At the r2SCAN+rVV10 level, the band of the antisymmetric C-H stretch of CH3 bonded to In (4 modes per cell) at the reacting site after the step O-H* + InMe3 → O-InMe2* + CH4 on α-cristobalite SiO2(101) with 4.9 single silanols per nm² (1.6 nm² cell) (remark: such values missed their lab check in r2SCAN+rVV10; the product may have lower forms) shows a lower end of the band's harmonic frequency range of 3124 1/cm and a harmonic frequency ω of the band's highest-frequency mode of 3143 1/cm. According to r2SCAN+rVV10, the band of the umbrella of CH3 bonded to Al (2 modes per cell) at the reacting site after the step Si-H* + AlMe3 → Si-AlMe2* + CH4 on H/Si(100)-(2×1) at 1 ML coverage (one H on each dimerized Si) (computational cell 1.2 nm² in area) (remark: the product may have lower forms) has a lower end of the band's harmonic frequency range of 1198 1/cm and a harmonic frequency ω of the band's highest-frequency mode of 1203 1/cm. According to r2SCAN+rVV10, the band of the bend of NH bonded to two Si (the higher in wavenumber of 2 such; 2 modes per cell) at the reacting site before the step N-H* + MoCl5 → N-MoCl4* + HCl on (0001)-oriented β-Si3N4 with 6.0 NH2 and 6.0 NH surface species per nm² (computational cell 1.5 nm² in area) (remark: such values missed their lab check in r2SCAN+rVV10) has a lower end of the band's harmonic frequency range of 1211 1/cm, a harmonic frequency ω of the band's highest-frequency mode of 1227 1/cm, a harmonic vibrational wavenumber for light polarised along the surface normal of 1226 1/cm and a harmonic wavenumber for an electric field parallel to the surface of 1216 1/cm.